monoclinic ZnS2O7 [C2] by HSE06 -> computed least direct gap 6.94 eV, density 3.28 g/cm³, energy above competing phases 32 meV/atom
tetragonal Pb2ZrTiO6 [P4mm] by r2SCANh -> computed least direct gap 4.02 eV, density 7.88 g/cm³, energy above competing phases 24 meV/atom
tetragonal KCaBi [P4/nmm] by HSEsol -> computed least direct gap 1.61 eV, computed band gap with spin-orbit coupling 1.16 eV, density 4.00 g/cm³, energy above competing phases -52 meV/atom
cubic PbBr3 [Fm-3m] by HSE06 -> computed least direct gap 0.70 eV, density 4.07 g/cm³